Simulation summary

HSE06@PBE run on HfSi3O8 (C2/m), on the lattice of GeSi3O8 finished: theoretical E_g^dir = 5.669 eV
mBJ run on Ag3InS2 (Ibam) finished: theoretical E_g^dir = 0.805 eV
HSE06@PBE run on CuAu-ordered GaP0.5As0.5, biaxially strained by +1% in the (001) plane finished: theoretical E_g^dir = 1.431 eV; vs measured: GaP0.5As0.5 (alloy, F-43m): smallest direct gap = 2.04 eV (polycrystal, 1e+17 carriers per cm³, 300 K, electroreflectance)
HSE06 run on LuAgOS (I-4m2, tetragonal) finished: theoretical E_g^dir = 2.345 eV
GW (G0W0 from PBE) run on ordered Sc0.75Al0.25N (P-43m, cubic), -1.5% uniaxial strain parallel to [110] finished: theoretical E_g^dir = 3.484 eV
HSE06@PBE run on ZrSSe, sheet, -1.6% biaxial strain in its plane finished: theoretical E_g^dir = 2.251 eV
HSE06@PBE run on ordered Cd0.5Zn0.5Te (P-4m2, tetragonal), +1.6% uniaxial strain parallel to [001] finished: theoretical E_g^dir = 1.409 eV
HSE06@PBE run on yttrium niobate (Cmmm, orthorhombic), under 12 GPa finished: theoretical E_g^dir = 4.586 eV; vs measured: YNbO4 (C2/c) at ambient pressure: optical gap = 4.4 eV (luminescence excitation spectrum)
HSE06 run on ScAgSe2 (P2_12_12_1, orthorhombic), at the lattice parameters of LuAgSe2 finished: theoretical E_g^dir = 1.798 eV
HSE06 run on PbCaTi2O6 (P4/mmm) finished: theoretical E_g^dir = 2.779 eV
vdW-DF-cx run on ordered Cs0.5Li0.5TaO3 (R32, rhombohedral), at the lattice parameters of RbLiTa2O6 finished: theoretical E_g^dir = 2.229 eV
GW (G0W0 from PBE) run on sodium tetrahydroborate (P4_2/nmc, tetragonal) finished: theoretical E_g^dir = 9.218 eV
LAK run on SnSi5Ge5C (Cm, monoclinic) finished: theoretical E_g^dir = 0.713 eV
HSEsol run on Be3HgO4 (Amm2, orthorhombic) finished: theoretical E_g^dir = 2.543 eV
PW91 run on GaB2N2P (P3m1), at 15 GPa finished: theoretical E_g^dir = 1.637 eV
HSE06@PBE run on ordered Sn0.5Si0.5C (P6_3mc, hexagonal), under uniaxial strain of +1.5% in the [11-20] direction, other dimensions fixed finished: theoretical E_g^dir = 3.296 eV